{"compound": "Sc6SeS5", "space_group": "C2/m", "system": "(010) surface, 16.5 Å film", "method": "DFT (PBEsol)", "E_surf [J/m²]": 1.20}